Simulation summary

r²SCAN predicts that UB₂N₄ (C222, #21) has a calculated Eg^dir of 0.38 eV.

HSE predicts that CaBi₃O₄Cl₃ (I4mm, #107) has a calculated Eg^dir of 2.32 eV.

r2SCANh gives Ti₃O₃N₂ (Cmcm, #63) a calculated Eg^dir of 2.70 eV and a theoretical density of 4.02 g cm⁻³.

GGA-PBE gives CaUO4 (R-3m) a calculated Eg^dir of 2.39 eV.

HSE predicts that ZnGaON (P3m1, #156) has a calculated Eg^dir of 2.67 eV.

HSE predicts that CaBiBr2 (P-3m1) has a calculated Eg^dir of 1.10 eV.

HSE predicts that TlGeBr₃ (R3m, #160) has a calculated Eg^dir of 1.27 eV.

HSE predicts that Ruddlesden-Popper Sr2ZrO4 (I4/mmm) has a calculated Eg^dir of 4.95 eV.